DFT results

| crystal | system | method | remark | O 1s XPS binding energy shift (initial-state approximation) referenced to the mean of all O sites in the defect-free film [eV] | defect-induced initial-state shift in the O 1s binding energy of the same atom [eV] |
|---|---|---|---|---|---|
| amorphous InGaZnO4 | O atom (bonded to 2 In and 1 Ga; to 2 In, 1 Ga and 1 Zn without the defect; 2.73 Å from the defect) at an O vacancy (charge +2; the missing O was bonded to 2 In, 1 Ga and 1 Zn; nearest metals In at 2.3 Å, Zn at 2.4 Å, In at 2.5 Å, Ga at 2.8 Å and Zn at 3.3 Å) | r²SCAN | not checked against measurements; a learned potential made the glass; without the cell's charged background, about 0.2 eV higher per unit of positive charge; with the core hole its sign may differ | 0.22 | -0.09 |